DFT results

HSE06 predicts that Sb(As) in zinc-blende GaAs (F-43m) (electrically neutral) has an isotropic on-site force constant of Sb of 12.1 eV/Å². r2SCAN gives Sb(Al) in α-Al2O3 (R-3c) (electrically neutral) a smallest eigenvalue of the on-site force-constant matrix of Sb of 17.1 eV/Å², an on-site force constant of Sb along the intermediate principal axis of 24.4 eV/Å² and a maximum principal value of the onsite force-constant tensor Φ_ii of the antimony atom of 24.4 eV/Å².